Computed values

1. ordered InAs₀.₂₅P₀.₇₅ (space group P-43m), Bi_{P}, chemically ordered alloy, growth conditions giving the lowest formation energy, Δμ(Bi) = 0 eV, Δμ(P) = -0.62 eV with respect to elemental Bi and P: r²SCAN+rVV10 with HSE06 band edges (remark: the defect may not keep this charge in a larger cell; not checked against measurements) formation energy E_f of the defect with charge +2 for a Fermi level at the top of the valence band 1.22 eV
2. Si2CN4 (space group Aea2), Zn on C's site, with the pure elements as reservoirs: HSE06 (remark: not checked against measurements) formation energy E_f of the defect with charge +2 for a Fermi level at the top of the valence band 3.14 eV, formation energy E_f of the defect with charge +1 for a Fermi level at the top of the valence band 3.59 eV, formation energy E_f of the defect with charge -1 for a Fermi level at the top of the valence band 6.96 eV, formation energy E_f of the defect with charge -2 for a Fermi level at the top of the valence band 9.93 eV